DFT results

At the transition-state theory on HSE06-D3(BJ)//r²SCAN+rVV10 with a CCSD(T) cluster correction level, the etch step (*N)2(*NH)SiCl + HF(g) → (*N)2(*NH)SiF + HCl(g) (HF replacing Cl) on β-Si3N4(0001) with 6.0 NH2 and 6.0 NH per nm² (1.50 nm² cell) (remark: r2SCAN+rVV10 missed its lab check on barriers) shows a log10 of the rate of crossing the barrier in s⁻¹ (from the gas at 1 Torr, per free site, 25 °C) of -19.3, a log10 of the rate of crossing the barrier in s⁻¹ (from the gas at 1 Torr, per free site, 250 °C) of -9.6, a log10 of the rate of crossing the barrier in s⁻¹ (from the gas at 1 Torr, per free site, 600 °C) of -4.3, a log10 of the rate constant of crossing the barrier in s⁻¹ (from the adsorbed state, 25 °C) of -16.1, a log10 of the rate constant of crossing the barrier in s⁻¹ (from the adsorbed state, 250 °C) of -3.6 and a log10 of the rate constant of crossing the barrier in s⁻¹ (from the adsorbed state, 600 °C) of 2.9. At the r²SCAN+rVV10 level, titanium-doped Hf0.5Zr0.5O2, monoclinic P21/c polymorph, 6.25% cation-site doping (clamped to the polar phase's (001) plane at -1% biaxial strain, in its own lowest orientation, one quasi-random Hf15Zr15Ti2O64 cell) (remark: not checked against measurements) shows a shortest edge of the pseudocubic cell of 4.968 Å, a middle edge of the pseudocubic cell of 5.190 Å and a longest edge of the pseudocubic cell of 5.284 Å. According to B2GP-PLYP-D3(BJ)//ωB97X-D3(BJ), the gas-phase DEA reaction TiHF2 + e⁻ → TiF2 + H⁻ (remark: not checked against measurements) has a thermochemical threshold energy at 0 K of 2.17 eV. At the ωB97M-V//ωB97X-D3(BJ) level, the gas-phase dissociation Mo(C4H6)(CO) → Mo(CO) + 1,3-C4H6 (ligand: butadiene) (remark: not checked against measurements) shows a bond dissociation energy at 0 K of 2.84 eV. According to ωB97M-V/SMD//B3LYP-D4 with no outer waters, aqueous [Zr(C2H6O7P2)(H2O)6]²⁺ (square antiprismatic, singlet, ligand bound by 2 phosphoryl O, protonated at alcohol O and phosphoryl O ×2; ligand, in any protonation state: 1-hydroxyethane-1,1-diphosphonate) has a lowest Wiberg bond order from Zr to the ligand's phosphoryl O of 0.59, a highest Wiberg bond order from Zr to the ligand's phosphoryl O of 0.65, a lowest Wiberg bond order from Zr to water of 0.35 and a highest Wiberg bond order from Zr to water of 0.39. According to ωB97M-V//PBE0-D3(BJ), the gas-phase reaction GaMe2(iBu) → GaHMe2 + Me2C=CH2 (remark: not checked against measurements) has a reaction enthalpy at 298 K of 93.8 kJ/mol, a Gibbs energy of reaction at 298 K and 1 bar of 48 kJ/mol, a Gibbs energy of reaction at 500 K and 1 bar of 14 kJ/mol and a Gibbs energy of reaction at 700 K and 1 bar of -19 kJ/mol. According to r²SCAN with semicore states, an O atom (bonded to 1 In and 2 Ga at 1.82 to 2.13 Å) in In-Ga-Zn oxide (amorphous, 1:3:6 metal atomic ratio) (defect-free, quenched sample 4) (remark: such values missed their lab check; a learned potential made the glass) has a quadrupole coupling C_Q of ¹⁷O of 4.79 MHz. At the RPBE on r²SCAN geometries level, vacancy-assisted copper migration in WC (space group P-6m2, No. 187) (on W's site, paired with a vacancy of W) (remark: not checked against measurements) shows a solute-vacancy binding energy (positive if they attract) of 0.61 eV. At the r²SCAN with semicore states level, an O atom (bonded to 3 Ga at 1.89 to 2.03 Å) in amorphous Ga-Zn mixed oxide with a molar Ga-to-Zn ratio of 1:1 (defect-free, quenched sample 1) (remark: such values missed their lab check; a learned potential made the glass) shows a quadrupole coupling C_Q of ¹⁷O of 6.12 MHz. According to r²SCAN molecular dynamics, one impact of a neutral 6.8 eV Xe atom on Pt(111) without adsorbates (incident at 45° from the normal, on a line that passes 1.71 Å from Pt at the top and 0.47 Å from Pt at the top, slab at 0 K, depths below the host's highest atom, negative above it) (remark: one trajectory, not a mean) has a gain in potential energy (at 112.7 fs) of 2.17 eV, a gain in potential energy (at 134.2 fs) of 1.82 eV, a gain in potential energy (at 188.1 fs) of 1.48 eV, a gain in potential energy (at 238.8 fs) of 1.43 eV, a gain in potential energy (at 289 fs) of 1.21 eV and a gain in potential energy (at 339.5 fs) of 0.88 eV. At the r2SCAN level, an O atom (bonded to 4 In at 2.12 to 2.42 Å) in amorphous In-Ga mixed oxide with a molar In-to-Ga ratio of 1:1 (defect-free, quenched sample 4) (remark: such values missed their lab check; a learned potential made the glass) shows a quadrupole coupling C_Q of ¹⁷O of 1.82 MHz and a field-gradient asymmetry η of 0.27. At the rev-vdW-DF2 on r²SCAN+rVV10 geometries level, one tantalum atom on free-standing monolayer 1H-MoS2 with a vacancy of one molybdenum and all its six sulfur neighbours (remark: the same calculation in r2SCAN+rVV10 missed its lab check; the empty opening is metastable) shows a binding energy (at its deepest site, against the free atom, positive if bound) of 9.87 eV, an energy relative to the free atom (at the transition state for passing through) of -9.09 eV, an energy relative to an adatom on the pristine sheet (at its deepest site) of -6.70 eV and an energy relative to an adatom on the pristine sheet (at the transition state for passing through) of -5.92 eV.